Simulation summary

PBEsol gives diffusion of the pair of substitutional Ge and a vacancy on Ni sites along the Σ5 (310)[001] symmetric tilt grain boundary in CsCl-type NiAl (remark: not checked against measurements; a path might leave an antisite behind; a lower path may exist) a barrier height for diffusive migration along [1-30] of 4.09 eV, a lowest activation energy for migration along the boundary minus that in the bulk of -1.53 eV and a migration barrier in the easiest direction minus the bulk's, plus the segregation energy of -3.43 eV.